Computed values

r²SCAN predicts that a (112̄0) slab of trigonal Cd1 O2 Zn1 [P3m1, #156] (13.5 Å slab) has an IP of 5.69 eV.
PBEsol gives monoclinic Hf1 Ni1 Si4 [C2/m, #12] an average volume per atom of 15.2 A^3/atom.